First-principles data

Q: What does SCAN+rVV10 give for the (11-20) surface plane of rhombohedral Ni2 Pt1 Si4 in R-3m (t_film = 5.5 Å)?
A: The workfunction is 5.1 eV.

Q: What does HSEsol give for orthorhombic Ca1 Cd1 Pd1 in Pnma?
A: The DOS within ~0.4 eV of E_F is 0.356 states/eV per atom.